Calculated properties

formula, space group, method, remark, result
Ba2Ag2AsBi, P-6m2, HSE06, without LO-TO splitting, maximum zone-center phonon frequency (no LO-TO splitting) 148 cm⁻¹
TaGaO4, F-43m, r2SCAN, -, min. optical phonon freq. at Γ (imag. as negative) 18.91 cm⁻¹; average ε∞ 2.248; long-wavelength refractive index n∞ averaged over polarisation directions 1.499; double refraction (ne − no) 0.000